Simulation summary

kagome Fe₃Sn₂ (#166), La at infinite dilution; DFT (r2SCAN) (remark: it replaces Sn); heat of solution at saturation 2.02 eV; change of volume 8.1 Å³ per solute atom; solute moment -0.2 μB
ZrSn₂ intermetallic (#70), V at infinite dilution; DFT (r2SCAN) (remark: it replaces Zr); heat of solution at saturation 0.96 eV; change of volume -5.7 Å³ per solute atom; solute moment 2.2 μB
L12 NiPt₃ (#221), Cu at infinite dilution; DFT (r2SCAN) (remark: it replaces Ni); heat of solution at saturation -0.06 eV; change of volume 0.7 Å³ per solute atom
BaIr₂Al₉ intermetallic (#191), Sn at infinite dilution; DFT (r2SCAN) (remark: it replaces Al); heat of solution at saturation 0.50 eV; change of volume 4.5 Å³ per solute atom
δ-WC, In at infinite dilution; DFT (r2SCAN) (remark: it replaces W); heat of solution at saturation 5.48 eV; change of volume 4.9 Å³ per solute atom
L12 Mn₃Ge, Sb at infinite dilution; DFT (r2SCAN) (remark: it replaces Ge); heat of solution at saturation 0.41 eV; change of volume 9.8 Å³ per solute atom
zirconium telluride Zr₅Te₄ (#87), Fe at infinite dilution; DFT (r2SCAN) (remark: it replaces Zr); heat of solution at saturation 1.16 eV; change of volume -8.0 Å³ per solute atom; solute moment 2.8 μB
B31 NiSi, Bi at infinite dilution; DFT (r2SCAN) (remark: it replaces Si); heat of solution at saturation 2.61 eV; change of volume 14.0 Å³ per solute atom
C54 TiGe2 (Fddd), dilute Y solute; DFT (r2SCAN) (remark: it replaces Ti); heat of solution at saturation 1.53 eV; change of volume 16.0 Å³ per solute atom
V₂AlC MAX phase (#194), dilute nitrogen dopant on a carbon site; DFT (r2SCAN); heat of solution at saturation 0.02 eV; change of volume -1.6 Å³ per solute atom
CaIrO3 (Cmcm), dilute Ga solute; DFT (r2SCAN) (remark: it replaces Ir); heat of solution at saturation 0.45 eV; change of volume -2.5 Å³ per solute atom
titanium niobium nitride Ti₇NbN₈ (#225), Sb at infinite dilution; DFT (r2SCAN) (remark: it replaces Nb); heat of solution at saturation 4.82 eV; change of volume 4.8 Å³ per solute atom
YCuAl intermetallic (#189), S at infinite dilution; DFT (r2SCAN) (remark: it replaces Cu); heat of solution at saturation 1.20 eV; change of volume 0.4 Å³ per solute atom
Cu3Al (Pmmn), dilute Ti solute; DFT (r2SCAN) (remark: it replaces Al); heat of solution at saturation 0.53 eV; change of volume 2.3 Å³ per solute atom
CoCu2Al7 (P4/mnc), dilute Nb solute; DFT (r2SCAN) (remark: it replaces Al); heat of solution at saturation 2.06 eV; change of volume 2.5 Å³ per solute atom
LaIrSi (P213), dilute Sb solute; DFT (r2SCAN) (remark: it replaces Si); heat of solution at saturation 1.27 eV; change of volume 10.6 Å³ per solute atom
LaB₂C₂ (#127), dilute hafnium dopant on a lanthanum site; DFT (r2SCAN); heat of solution at saturation 3.16 eV; change of volume -9.1 Å³ per solute atom
chromium gallium carbide Cr₂GaC (#194), Ba at infinite dilution; DFT (r2SCAN) (remark: it replaces Cr); heat of solution at saturation 4.38 eV; change of volume 22.8 Å³ per solute atom
tau7-Fe₂Al₃Si₃, As at infinite dilution; DFT (r2SCAN) (remark: it replaces Si); heat of solution at saturation 1.50 eV; change of volume 2.6 Å³ per solute atom
yttrium nickel boride YNi₁₂B₆ (#166), Sb at infinite dilution; DFT (r2SCAN) (remark: it replaces Y); heat of solution at saturation 2.28 eV; change of volume 2.4 Å³ per solute atom
Er₂Ni₂Al intermetallic (#71), Ru at infinite dilution; DFT (r2SCAN) (remark: it replaces Ni); heat of solution at saturation 0.06 eV; change of volume 3.7 Å³ per solute atom
niobium selenide Nb₅Se₄ (#87), Si at infinite dilution; DFT (r2SCAN) (remark: it replaces Se); heat of solution at saturation 1.16 eV; change of volume -0.9 Å³ per solute atom
stannite Cu₂HgSnSe₄ (#121), Ni at infinite dilution; DFT (r2SCAN) (remark: it replaces Hg); heat of solution at saturation 0.44 eV; change of volume -18.3 Å³ per solute atom; solute moment 1.2 μB
EuCdPb intermetallic (#186), Sn at infinite dilution; DFT (r2SCAN) (remark: it replaces Pb); heat of solution at saturation 0.02 eV; change of volume -4.3 Å³ per solute atom
MnPt (P4/mmm), dilute Sb solute; DFT (r2SCAN) (remark: it replaces Mn); heat of solution at saturation 1.66 eV; change of volume 9.7 Å³ per solute atom
2H-NbSe2 (P63/mmc), dilute Al solute; r2SCAN+rVV10 (remark: it replaces Nb); heat of solution at saturation 1.77 eV; change of volume 0.0 Å³ per solute atom
Heusler Co2MnSi (Fm-3m), dilute Au solute; DFT (r2SCAN) (remark: it replaces Co); heat of solution at saturation 1.36 eV; change of volume 11.6 Å³ per solute atom; solute moment 0.1 μB
tetragonal Mo₅Si₃, P at infinite dilution; DFT (r2SCAN) (remark: it replaces Si); heat of solution at saturation 0.52 eV; change of volume -1.4 Å³ per solute atom
ScNiSn intermetallic (#189), In at infinite dilution; DFT (r2SCAN) (remark: it replaces Sn); heat of solution at saturation 0.00 eV; change of volume 0.0 Å³ per solute atom
platinum indium phosphide Pt₅InP (#123), Ca at infinite dilution; DFT (r2SCAN) (remark: it replaces In); heat of solution at saturation 0.47 eV; change of volume 2.1 Å³ per solute atom
rocksalt ZrC (#225), Sn at infinite dilution; DFT (r2SCAN) (remark: it replaces Zr); heat of solution at saturation 3.92 eV; change of volume 0.8 Å³ per solute atom
SrPdSn₃ intermetallic (#107), Al at infinite dilution; DFT (r2SCAN) (remark: it replaces Sn); heat of solution at saturation 0.71 eV; change of volume -9.5 Å³ per solute atom